At the r2SCAN+rVV10 level, a (110)-oriented surface of HfZr2Zn3 in P4/mmm, #123 (11.6 Å thick) shows a surface energy of 2.12 J/m2.